Simulation summary

YAgS2 (R3m) | r2SCAN+rVV10 | density: 4.64 g/cm³ | energy above competing phases: 51 meV/atom | cohesive energy: 4.94 eV/atom
MoSi2O6 (C2/c, monoclinic) | r2SCAN+U | density: 3.73 g/cm³ | energy above competing phases: 85 meV/atom
intermetallic Ta3NbCo2 (Imma, orthorhombic) | r²SCAN | density: 13.29 g/cm³ | energy above competing phases: 204 meV/atom | cohesive energy: 6.58 eV/atom | states at Fermi level: 0.96 per eV per atom
yttrium tungsten oxide (Y5W2O12) (C2/m, monoclinic) | r²SCAN | density: 6.64 g/cm³ | energy above competing phases: 15 meV/atom | cohesive energy: 7.09 eV/atom
Ti7Nb(CO3)16 (P-1, triclinic) | r²SCAN | density: 2.70 g/cm³ | energy above competing phases: 58 meV/atom | cohesive energy: 6.08 eV/atom | states at Fermi level: 0.09 per eV per atom
Ba24W6TcSbO48 (Fm-3m, cubic), non-spin-polarized | HSE06 | density: 6.48 g/cm³
HgTi6N4 (Cmcm) | r2SCAN+rVV10 | density: 7.02 g/cm³ | energy above competing phases: 73 meV/atom | cohesive energy: 6.02 eV/atom | states at Fermi level: 0.37 per eV per atom
hafnium zirconium carbide (Hf4ZrC4) (P-1, triclinic) | r²SCAN | density: 11.24 g/cm³ | energy above competing phases: 10 meV/atom | cohesive energy: 7.84 eV/atom | states at Fermi level: 0.26 per eV per atom
Sc2C (discandium carbide) (R-3m, rhombohedral) | r²SCAN | density: 3.18 g/cm³ | energy above competing phases: -64 meV/atom | cohesive energy: 5.80 eV/atom | states at Fermi level: 0.54 per eV per atom
intermetallic W2Mo5 (R-3m, rhombohedral) | r²SCAN | density: 12.79 g/cm³ | energy above competing phases: 3 meV/atom | cohesive energy: 6.30 eV/atom | states at Fermi level: 0.50 per eV per atom
copper mercury cadmium selenide (CuHg7Cd24Se32) (P-43m, cubic) | r2SCAN+rVV10 | density: 6.15 g/cm³ | energy above competing phases: 19 meV/atom | cohesive energy: 2.57 eV/atom | states at Fermi level: 0.24 per eV per atom
KNaTiO3 (C2/c) | r²SCAN | density: 3.07 g/cm³ | energy above competing phases: -18 meV/atom | cohesive energy: 5.20 eV/atom